DFT results

| formula | space group | method | near-Fermi-level density of states (DOS, window half-width ≈ 0.4 eV) [states/eV per atom] |
|---|---|---|---|
| LaSc₂Zn | P4/mmm, No. 123 | r2SCAN+D3(BJ) | 1.119 |